We ran GGA-PBEsol on hexagonal Co3Zn (P-6m2, No. 187) and found that its net magnetic moment is 1.02 μB/atom.